Computed values

BaSr₄O₅ in C2/m / DFT (r2SCAN) / volumetric mass density: 5.24 g/cm³ / E_hull (compound itself excluded from the hull): 17 meV/atom / cohesive energy: 5.25 eV per atom
Ti3SiO8 in I-42m / DFT (r2SCAN) / volumetric mass density: 4.48 g/cm³ / E_hull (compound itself excluded from the hull): 133 meV/atom / cohesive energy: 6.57 eV per atom
Ga₃O₃(AsO₄) in R3m / DFT (r2SCAN) / volumetric mass density: 5.18 g/cm³ / E_hull (compound itself excluded from the hull): 16 meV/atom / cohesive energy: 4.68 eV per atom
Ru₃Os in P6₃/mmc / DFT-PBEsol / volumetric mass density: 15.23 g/cm³ / E_hull (compound itself excluded from the hull): -1 meV/atom / D(EF): 0.69 per eV per atom
Pd₄Si in Cmmm / DFT (r2SCAN) / volumetric mass density: 9.95 g/cm³ / E_hull (compound itself excluded from the hull): 20 meV/atom / cohesive energy: 4.69 eV per atom / D(EF): 0.37 per eV per atom [experimental value: Pd4Si (amorphous): density = 10.25 g/cm³]
YNiAl₄ in Cmcm / DFT (r2SCAN) / volumetric mass density: 4.15 g/cm³ / E_hull (compound itself excluded from the hull): -3 meV/atom / cohesive energy: 4.44 eV per atom / D(EF): 0.32 per eV per atom
Zr₈N₅ in R3̄m / DFT (r2SCAN) / volumetric mass density: 6.83 g/cm³ / E_hull (compound itself excluded from the hull): 31 meV/atom / cohesive energy: 6.86 eV per atom / D(EF): 0.53 per eV per atom
Nb₂Co in I4/mcm / DFT (r2SCAN) / volumetric mass density: 8.80 g/cm³ / E_hull (compound itself excluded from the hull): -9 meV/atom / cohesive energy: 5.96 eV per atom / D(EF): 0.83 per eV per atom
MgMnF₅ in C2/c / r2SCAN+U / volumetric mass density: 3.41 g/cm³ / E_hull (compound itself excluded from the hull): 98 meV/atom
Na2[B(OH)4]Cl in P4/nmm / DFT (r2SCAN) / volumetric mass density: 2.13 g/cm³ / E_hull (compound itself excluded from the hull): -2 meV/atom / cohesive energy: 4.23 eV per atom [experimental value: density = 2.07 g/cm³ (teepleite)]
Sc₄InN₃ in P6₃/mmc / DFT (r2SCAN) / volumetric mass density: 4.93 g/cm³ / E_hull (compound itself excluded from the hull): -1 meV/atom / cohesive energy: 5.89 eV per atom / D(EF): 0.24 per eV per atom
CaAu₄Si₂ in Cmmm / DFT (r2SCAN) / volumetric mass density: 11.29 g/cm³ / E_hull (compound itself excluded from the hull): -9 meV/atom / cohesive energy: 4.00 eV per atom / D(EF): 0.37 per eV per atom